| Compound | Space group | Case | Method | Remark | Result |
|---|---|---|---|---|---|
| N₂O adsorption complex on clean Ir(111) | - | intact molecule, surface coverage 0.98 nm^-2 | r2SCAN+rVV10 | at best metastable, as a reacted form is lower in r2SCAN+rVV10 | adsorbate net charge from Bader analysis -0.66 e; Δφ upon adsorption 0.33 eV |
| bare Mo(110) | - | reaction Mo(PhEt)2 → C16H19Mo* + H* (by C-H scission; Mo(PhEt)2 = bis(ethylbenzene)molybdenum) at a full inhibitor layer of butylphosphonic acid (bound by BuPO3H2 → PC4H10O3* + ½ H2; 5.9 per nm²), less one molecule per cell,, 1.54 nm² cell, gas at 10 Pa | transition-state theory on rev-vdW-DF2//r2SCAN+rVV10 | not checked against measurements; a structure isn't fully relaxed; from a constrained structure, not a true saddle; the reference layer relaxed to a lower form; with estimated vibrations | Arrhenius Ea of the reaction from the adsorbed state at 250 °C 4.89 eV; log10 of the rate constant from the adsorbed state in s⁻¹ at 250 °C -34.6; log10 of the reactive uptake coefficient at 250 °C -49.7 |
| (100)-oriented Si₀.₅Ge₀.₅ in the 2×1 dimer reconstruction with one chemisorbed H at every dimer atom | - | Mo atom (in Cl2HMoO; bonded to O, H and 2 Cl, and to Ge of the surface) of reacted MoO2Cl2 (split into Cl2HMoO (with H from the slab, on Ge) and O (on Si)), at a coverage of 0.82/nm² | r2SCAN on r2SCAN+rVV10 geometries | one random arrangement of the alloy; other products may be lower | ground-state q_Bader(Mo) 1.83 e |
| P substituting for Al at the metastable form of the coincidence interface of RuAl(110) with O-terminated α-quartz SiO2(0001) | - | one solute atom per 1.26 nm², matched at 10:6 surface cells, rotated by 0°, SiO2 strained by 1.1% and -1% | r2SCAN | not checked against measurements; an idealized interface, with no sites tried inside the SiO2; the partner has distorted; the clean interface may be only metastable; may not be fully relaxed; the host has moments that may be an artifact; the interface was relaxed in a higher electronic state | E_seg at the most stable segregation site, relative to a substitutional site in bulk RuAl (negative if bound) -0.46 eV |
| m-HfO₂ | - | nitrogen incorporated on the oxygen sublattice next to silicon incorporated on the hafnium sublattice (N(O)–Si(Hf)), lowest-energy configuration for each charge state | r2SCAN | not checked against measurements | charge-state -1 relaxation volume, Fermi level pinned to the valence band edge 4.0 Å^3; relaxation volume of the defect with charge -1, electron chemical potential at the CBM 3.1 Å^3; rate of change of the formation energy with equibiaxial tensile strain in (001), charge -1, Fermi level at the top of the valence band 85 meV/%; strain sensitivity of the charged-state formation energy at the VBM, q = -1, uniaxial tensile stress along [100], signed per unit tensile strain -23 meV/% |
| gaseous Hf(O)H2 | - | name: dihydridooxohafnium | ωB97X-D3(BJ) | - | charge on the Hf atom from Hirshfeld population analysis (HPA) 0.86 e; charge on the O atom from Hirshfeld population analysis (HPA) -0.48 e; Hirshfeld partial charge on each hydrogen atom -0.19 e |
| O at the coincidence interface of Ir(111) with O-terminated α-quartz SiO2(0001) | - | one impurity atom per 0.83 nm², near-coincidence match of 13:4 surface cells, in-plane rotation 13.9°, misfit accommodated by straining SiO₂ -0.4% and -0.4% | RPBE | not checked against measurements; an idealized interface, with no sites tried inside the SiO2; the partner has distorted | energy change on moving the solute from a substitutional site in bulk Ir to the most stable segregation site -2.63 eV |
| all-amorphous HfO₂-on-In₃GaZn₂O₈ stack | - | Ga atom (bonded to 4 O at 1.82 to 1.86 Å; 6.9 Å into the amorphous In3GaZn2O8 from the interface) in a stack | PBEsol ΔSCF on HSE06 geometries | atoms' shifts narrowly missed their lab check; one small model of the interface | gallium 2p binding energy minus its average over the interior of the amorphous In₃GaZn₂O₈ layer -0.15 eV; Ga 2p binding-energy shift in the initial-state approximation, referenced to the mean line inside the amorphous In₃GaZn₂O₈ layer -0.12 eV; electronic relaxation contribution to the Ga 2p BE shift from the average over interior gallium atoms of the amorphous In₃GaZn₂O₈ -0.03 eV |
| Si–N bond cleavage by HF₂⁻ at Si(NH₂)₂-NH in the Si(NH₂)₂NH(SiH₂NH) ring (silicon nitride cluster model) in aqueous solution | - | 3 added explicit waters, c(etchant) = 1 mol/L, associative path instead of the lowest path located | LC-ωPBE-D3(BJ)/SMD//B3LYP-D4 | this method missed its lab check; ωB97M-V's Si-N barriers are far below those from measured etch rates | Gibbs free energy of activation ΔG‡ at 25 °C for the greatest climb from the reactants or any previously reached minimum 37.9 kJ mol⁻¹ |
| gas-phase dissociative electron attachment e⁻ + SiMe3Br → SiMe2Br⁻ + CH3 | - | - | CCSD(T)//ωB97X-D3(BJ) | not checked against measurements | thermodynamic energy threshold E_thr at 0 K 2.22 eV |
| (101) surface of α-cristobalite SiO₂ with a single-silanol density of 4.9 nm⁻² | - | etch step (*CH2)2(*O)SiF + HF(g) → (*CH2)2SiF2 + *OH (HF breaking the Si-O back bond; CH2 in place of two of the site's O neighbours), A_cell = 1.63 nm² | HSE06-D3(BJ)//r2SCAN+rVV10 with a ωB97M-V cluster correction | not checked against measurements | initial-state adsorption energy Ead (negative for binding) -0.63 eV; reaction energy ΔEr (product relative to isolated reactants) -0.11 eV |
| ZrO₂ in space group Pca2₁ (No. 29) | - | (111)-oriented layer strained biaxially by +1%, whole-crystal polarization flip where former spacer layers turn polar and former polar layers turn into spacers | r2SCAN+rVV10 | - | average relative displacement of anions and cations on polarization reversal 0.556 Å; path-averaged effective charge of an anion -1.97 e |
| La dopant on the Hf site at the 180° (100) domain wall in orthorhombic Pca2_1 HfO₂ | - | wall without tetragonal-mode reversal or polar-layer shift, moving with O kept inside its cation tetrahedron, one q = -1 defect per 51 Å² of wall, located at (0, 0, 0) in the non-polar parent cell | r2SCAN on r2SCAN+rVV10 geometries | not checked against measurements; the wall slides freely from some places; the fixed cell favours places midway through a step; depends on the cell's width; uncorrected for its images' field, which can attract the wall | maximum cumulative energy rise as the domain wall passes the defect, easier direction 0.506 eV; overall migration barrier of the domain wall past the defect in the harder direction 0.514 eV |
| SiZr₂ | I4/mcm | grain-boundary-free, perfectly rough surfaces (p = 0), orientationally averaged | RPBE + a Boltzmann size-effect model | not checked against measurements; its bulk resistivity comes from a calculation that missed its lab check | line resistivity at 295 K (5 nm CD, aspect ratio 1) 72.4 micro-ohm cm; line resistivity at 295 K (10 nm CD, aspect ratio 1) 49.2 micro-ohm cm; line resistivity at 295 K (20 nm CD, aspect ratio 1) 37.5 micro-ohm cm; line resistivity at 295 K (50 nm CD, aspect ratio 1) 30.8 micro-ohm cm |
| Cu at the Rh Σ11 (113) symmetric tilt GB with [11̄0] tilt axis (fcc) | - | 1 solute atom per 0.84 nm² | RPBE | the same calculation in r2SCAN missed its lab check | energy change on moving the solute from a substitutional site in bulk Rh to the most stable segregation site -0.12 eV |
| adsorbate-free Ru(0001) | - | surface Ru atom (bonded to 9 Ru, and to S of the adsorbate; level with the adsorbate-free surface's top heavy atom; one of 2 alike) beside intact adsorbed BuSH, at a coverage of 0.99/nm² | r2SCAN+rVV10 | at best metastable, as a reacted form is lower | minimum bond distance r_min(Ru–Ru) 2.62 Å; longest Ru–Ru bond 2.75 Å; d(Ru–S_ads) 2.30 Å |
| reaction of HF with SiH₃–GeH₃ (model compound for SiGe) that cleaves the Si–Ge linkage in aqueous solution | - | 3 additional explicit H₂O, etchant at 1 mol L⁻¹, associative reaction path | ωB97M-V/SMD//B3LYP-D4 | this method missed its lab check; ωB97M-V's barriers for Ge and SiGe are far above those from measured etch rates | Gibbs free energy of activation ΔG‡ at 25 °C for the greatest climb from the reactants or any previously reached minimum 85.1 kJ mol⁻¹; log10 of the reaction rate per bond in 1/s from the Eyring equation at 25 °C with 1 M etchant -2.1; log10 of the dilute-limit bimolecular TST rate constant per bond in M⁻¹ s⁻¹ at 25 °C -2.1 |
| a-InGaZnO (In:Ga:Zn = 5:1:6) | - | O atom (bonded to 2 In and 2 Zn; 3.15 Å from the defect) at interstitial H (charge -1; as H on metal; nearest metals Zn at 1.9 Å, In at 2.0 Å, In at 2.2 Å, Zn at 3.2 Å and Ga at 3.3 Å) | r2SCAN | such values missed their lab check; a learned potential made the glass; usually not the lowest form at this charge | nuclear quadrupole coupling constant C_Q of ¹⁷O -2.12 MHz; η (EFG) 0.63 |
| splitting of surface-bound Zn(C₂H₅) into one zinc adatom and adsorbed C₂H₅ on the (111) face of copper | - | - | RPBE//rev-vdW-DF2 | - | energy barrier for the surface reaction from the adsorbed initial state 1.33 eV |
| dissociation step Mo(NH₂)(CO)₅(ad) → Mo(CO)₅(ad) + NH₂(ad) on β-Mo₂N(001) with mixed Mo/N termination | - | - | optB88-vdW//rev-vdW-DF2 | this method puts whole depositions too far uphill | reaction energy E_rxn, non-interacting separate adsorbates -1.20 eV |
| a-InGaZnO₄ model prepared by cooling at 270 K/ps | - | Ga atom (neighbours O at 1.80, 1.83 and 1.90 Å; H at 1.64 Å; nearest metal Zn at 3.07 Å; 1.64 Å from the defect) at an O vacancy holding two H (charge +2; as one H on metal and a hydroxyl; the missing O was bonded to 2 Ga and 1 Zn; nearest metals Ga at 1.8 Å, Zn at 1.9 Å, Ga at 2.4 Å, In at 2.8 Å and Zn at 3.6 Å) | LAK ΔSCF on r2SCAN geometries | not checked against measurements; a learned potential made the glass; includes a lasting rearrangement of the glass; without the cell's charged background, about 0.2 eV higher per unit of positive charge | Ga 2p core-level shift (CLS) from the mean Ga binding energy in the pristine film 0.26 eV |
| GaN | - | lithium incorporated on the gallium sublattice next to an interstitial lithium atom (Li(Ga)–Liᵢ), charge -1, Cs symmetry, local vibrational mode: the 3rd highest of 9 found about its light atoms, mostly of atoms other than the defect's Li and Li, in a phonon gap | r2SCAN | its lab check passed, but had no case like this; further local modes may be missing | ω_harm 517 cm-1; harmonic wavenumber (⁶Li in place of ⁷Li at both of the defect's Li) 518 cm-1 |
| HF-facilitated reaction of water with SiCl₃-Cl that breaks the Si–Cl bond in aqueous solution | - | 3 additional explicit H₂O, etchant at 1 mol L⁻¹, associative reaction path | r2SCAN-D4/SMD//B3LYP-D4 | this method missed its lab check; the change with temperature is unreliable | log10 of the reaction rate per bond in 1/s from the Eyring equation at 80 °C with 1 M etchant 3.6 |
| gallium interstitial in hydrogenated SiCN glass, 39 at.% hydrogen | - | total charge +3, EF halfway between the band edges, sample mean over cells with the metal at each cell's lowest-energy site | PBEsol on r2SCAN geometries | not checked against measurements; the glass is a bond-switching model; the glass settled further in some cells | formation energy with μ_Ga = E(bulk Ga) 5.85 eV; solution energy relative to an isolated Ga atom 2.79 eV |